Calculated properties

PbSnO3 (Amm2), (010) biaxial strain, ε∥ = +2.25%, ε⊥ = 0 | PET-MAD-S 1.6 (machine-learned potential) (remark: without LO-TO splitting) | highest zone-center phonon frequency 596 cm⁻¹
Sr2ZrTiO6 (I4/m) | r2SCAN meta-GGA (remark: without LO-TO splitting) | highest zone-center phonon frequency 820 cm⁻¹